Computed values

amorphous SiO2 with 4.1 OH per nm², carrying the product of O-H* + RuCp2 → O-Ru(C5H5)* + CpH, reaction Ru(C5H5)* + H2 → RuH* + CpH, 1.45 nm² periodic slab, gas held at 10 Pa | transition-state theory on r2SCAN+rVV10 (remark: not checked against measurements; one patch of a glass that a learned potential made; the precursor's own reaction is doubtful; the slab has a lower form) | Arrhenius activation energy of desorption of the gaseous product (250 °C) 3.86 eV | log10 of the prefactor of desorption of the gaseous product in s⁻¹ (250 °C) 18.7 | log10 of the rate constant of desorption of the gaseous product in s⁻¹ (250 °C) -18.5
amorphous Al2O3 with 7.2 OH per 100 Å² of surface, reaction Mo(CO)6 → Mo(CO)5* + CO at a full inhibitor layer of butylamine (bound by BuNH2 + OH* → C4H10N* + H2O; 3.6 per nm²), less one molecule per cell,, 1.11 nm² periodic slab, gas held at 10 Pa | transition-state theory on r2SCAN+rVV10 (remark: not checked against measurements; one patch of a glass that a learned potential made; the separated products may be too high; the slab has a lower form; with estimated vibrations) | Arrhenius activation energy of desorption of the gaseous product (250 °C) 0.27 eV | log10 of the prefactor of desorption of the gaseous product in s⁻¹ (250 °C) 15.6 | log10 of the rate constant of desorption of the gaseous product in s⁻¹ (250 °C) 13.0
amorphous Si3N4 with 4.3×10¹⁴ cm⁻² NH2 and 4.3×10¹⁴ cm⁻² NH, reaction [C2H4S2]H* + HfCl4 → [C2H4S2]HfCl3* + HCl at a full inhibitor layer of 1,2-ethanedithiol (bound by ethanedithiol + NH2* → C2H5S2* + NH3; 3.4 per nm²), less one molecule per cell,, 1.16 nm² periodic slab, gas held at 10 Pa | transition-state theory on r2SCAN+rVV10 (remark: not checked against measurements; its edge-sharing tetrahedra may be unusually reactive; one patch of a glass that a learned potential made; the reference layer relaxed to a lower form; the slab has a lower form; with estimated vibrations) | Arrhenius activation energy of desorption of the gaseous product (250 °C) 0.53 eV | log10 of the prefactor of desorption of the gaseous product in s⁻¹ (250 °C) 15.8 | log10 of the rate constant of desorption of the gaseous product in s⁻¹ (250 °C) 10.7
amorphous HfO2 with 6.7 OH per nm², reaction [C4H10O3P]H* + HfI4 → [C4H10O3P]HfI3* + HI at a full inhibitor layer of butylphosphonic acid (bound by BuPO3H2 + OH* → PC4H10O3* + H2O; 3.3 per nm²), 1.19 nm² cell, gas at 10 Pa | transition-state theory on rev-vdW-DF2//r2SCAN+rVV10 (remark: not checked against measurements; one patch of a glass that a learned potential made; with estimated vibrations) | Arrhenius activation energy of desorption of the gaseous product (250 °C) 0.43 eV | log10 of the rate constant of desorption of the gaseous product in s⁻¹ (250 °C) 11.4
AlN(0001) with 3/4 ML NH2 and 1/4 ML NH3 on the top-layer Al atoms, reaction Mo(cht)(CO)3 → Mo(cht)(CO)2* + CO (Mo(cht)(CO)3 = tricarbonyl(cycloheptatriene)molybdenum), 1.00 nm² periodic slab, gas held at 10 Pa | transition-state theory on rev-vdW-DF2//r2SCAN+rVV10 (remark: not checked against measurements; the polar slab has an unscreened field) | Arrhenius activation energy of desorption of the gaseous product (250 °C) 0.10 eV | log10 of the rate constant of desorption of the gaseous product in s⁻¹ (250 °C) 12.7
clean Cu(111), reaction [C2H5O]* + MoO2Cl2 → Cl* + [C2H5O]MoO2Cl at a full inhibitor layer of ethanol (bound by EtOH → C2H5O* + ½ H2; 4.7 per nm²), 1.48 nm² periodic slab, gas held at 10 Pa | transition-state theory on r2SCAN+rVV10 (remark: not checked against measurements; with estimated vibrations) | Arrhenius activation energy of desorption of the gaseous product (400 °C) 0.81 eV | log10 of the prefactor of desorption of the gaseous product in s⁻¹ (400 °C) 18.6 | log10 of the rate constant of desorption of the gaseous product in s⁻¹ (400 °C) 12.6
amorphous MoO3 with 4.1 × 10¹⁴ OH/cm² (model of Mo native oxide), reaction Ru(tmm)(CO)3 → Ru(tmm)(CO)2* + CO (Ru(tmm)(CO)3 = tricarbonyl(trimethylenemethane)ruthenium) at a full inhibitor layer of acetic acid (bound by AcOH + OH* → C2H3O2* + H2O; 4.1 per nm²), 1.46 nm² periodic slab, gas held at 10 Pa | transition-state theory on optB88-vdW//r2SCAN+rVV10 (remark: not checked against measurements; a structure isn't fully relaxed; one patch of a glass that a learned potential made; the reference layer relaxed to a lower form; with estimated vibrations) | Arrhenius activation energy of desorption of the gaseous product (250 °C) 0.21 eV | log10 of the rate constant of desorption of the gaseous product in s⁻¹ (250 °C) 11.9
clean W(110), reaction [C2H3N3]* + Mo(CO)6 → [C2H3N3]Mo(CO)5* + CO at a full inhibitor layer of 1,2,4-triazole (bound by triazole → C2H3N3*; 2.7 per nm²), 1.48 nm² periodic slab, gas held at 10 Pa | transition-state theory on optB88-vdW//r2SCAN+rVV10 (remark: not checked against measurements; with estimated vibrations) | Arrhenius activation energy of desorption of the gaseous product (250 °C) 1.62 eV | log10 of the rate constant of desorption of the gaseous product in s⁻¹ (250 °C) 2.4 | log10 of the reaction probability per collision (250 °C) -0.3
amorphous Ta2O5 with 4.7 OH per 100 Å² of surface, reaction Ru(tmm)(CO)3 → Ru(tmm)(CO)2* + CO (Ru(tmm)(CO)3 = tricarbonyl(trimethylenemethane)ruthenium) at a full inhibitor layer of trimethoxy(propyl)silane (bound by Si(nPr)(OMe)3 + H* → SiC5H13O2* + CH4O; 1.6 per nm²), 1.27 nm² periodic slab, gas held at 10 Pa | transition-state theory on ωB97M-V//r2SCAN+rVV10 (remark: not checked against measurements; one patch of a glass that a learned potential made; the slab has a lower form; with estimated vibrations) | Arrhenius activation energy of desorption of the gaseous product (250 °C) 0.24 eV | log10 of the rate constant of desorption of the gaseous product in s⁻¹ (250 °C) 12.1